amorphous In-Ga-O with In:Ga = 1:5, O atom (bonded to 3 Ga; 3.07 Å from the defect) at interstitial H (charge -1; as a hydroxyl; nearest metals Ga at 2.4 Å, Ga at 2.6 Å, Ga at 2.7 Å, Ga at 2.7 Å and Ga at 2.8 Å) by LAK on r2SCAN geometries (remark: such values missed their lab check; a learned potential made the glass; metals trap two of the electrons, and in HSE06 such forms are almost never as stable as charge +1) => quadrupole coupling C_Q of ¹⁷O 4.71 MHz
the aqueous cleavage of the Si-Ge bond of SiH2-Ge on an edge of a ten-atom cage cut from silicon and capped with H, as on a (100) face, with Si elsewhere (a cluster model of SiGe) by F⁻, 3 further explicit waters, etchant at 1 mol/L, associative path by PBE0-D3(BJ)/SMD//B3LYP-D4 (remark: this method missed its lab check; the change with temperature is unreliable; ωB97M-V's barriers for Ge and SiGe are far above those from measured etch rates) => log10 of the Eyring rate per bond in s⁻¹ (80 °C, 1 mol/L of etchant) -2.7
cristobalite-like GeSe2 (space group I-42d), interstitial Ni by DD-RSH-CAM (remark: a lower state may be missing; a further charge may be stable; this method missed its lab check) => highest stable charge 2 e, lowest stable charge -1 e
amorphous In-Ga-O with In:Ga = 2:1, O atom (neighbours Ga at 1.97 Å (which has 4 O), Ga at 2.10 Å (5 O), In at 2.12 Å (6 O), In at 2.23 Å (7 O); 1.89 Å from the defect) at an O vacancy (charge +2; the missing O was bonded to 2 In and 1 Ga; nearest metals Ga at 2.0 Å, In at 2.3 Å, In at 2.5 Å, Ga at 2.7 Å and In at 3.0 Å), 1 eV broadening applied, energy calibrant: measured ZnO peak by r2SCAN with a full core hole (remark: not checked against measurements; a learned potential made the glass) => peak cross-section of the O K-edge absorption (1st of 2 peaks) 1.26 Mb, peak cross-section of the O K-edge absorption (2nd of 2 peaks) 0.68 Mb
monoclinic InGaZnO4 (space group P2/m), aluminum-lithium pair (Al_Zn–Li_Zn), Ga and Zn ordered in rows, charge +1, spin 1/2, about C1 symmetry, nucleus: Ga with 4 O at 1.84 to 1.89 Å, 2.63 Å from the atom with the most spin by DD-PBE0 on HSE06 geometries => quadrupole coupling eQVzz/h of ⁶⁹Ga -8.65 MHz, net spin on the atom (in its Voronoi cell) -0.004 electrons
amorphous Ga-Zn-O with Ga:Zn = 1:5, O atom (neighbours Ga at 1.84 Å (which has 4 O), Zn at 1.91 Å (3 O), Zn at 1.99 Å (4 O); 3.03 Å from the defect) at an O vacancy (charge +2; the missing O was bonded to 1 Ga and 3 Zn; nearest metals Zn at 2.3 Å, Zn at 2.4 Å, Zn at 2.5 Å, Ga at 3.1 Å and Zn at 3.4 Å) by HSE06 ΔSCF on r2SCAN geometries (remark: not checked against measurements; a learned potential made the glass; includes a lasting rearrangement of the glass; without the cell's charged background, about 0.2 eV higher per unit of positive charge) => core-level O 1s binding-energy shift (relative to its element's mean in the defect-free film) 0.51 eV
single Fe adatom at a triangular-microfacet step edge (B step) on the (111) face of Ag by transition-state theory on PBEsol with r2SCAN+rVV10's prefactor (remark: the same calculation in r2SCAN+rVV10 missed its lab check on barriers; only a scale, as the barrier is under 3 kT) => rate per path of hopping on the terrace (25 °C) 1.6e+11 s⁻¹, rate per path of hopping on the terrace (100 °C) 2.7e+11 s⁻¹, rate per path of hopping on the terrace (250 °C) 4.9e+11 s⁻¹, rate per path of hopping on the terrace (400 °C) 6.7e+11 s⁻¹
hydroxylated monoclinic HfO2(-111) with 2.3 terminal and 2.3 bridging OH/nm², reaction O-H* + SiH3(NiPr2) → O-SiH3* + HNiPr2 (first ligand exchange), surface supercell of 1.31 nm² by ωB97M-V//r2SCAN+rVV10 (remark: not checked against measurements) => adsorption energy before reaction (negative if bound) -1.07 eV, reaction energy (from the separated reactants to the separated products) -0.99 eV, reaction energy (from the separated reactants to the separated products, at the best site found) -0.99 eV